At the DFT-HSE06 level, a neutral Bi vacancy in Sc5Si2Bi [Fmmm] (32-atom cell, from the pure elements) (remark: doubtful: it includes the strain energy of another functional's geometry) shows an E_f of 3.91 eV.